Computed values

formula, space group, method, result
Ba7Cu3H17, P31c, r2SCAN, distance to the next valence band 0.00 eV
monoclinic C4H12N2NiO6S2, P21/c, r2SCAN+rVV10, site moments (Ni) 1.67 μB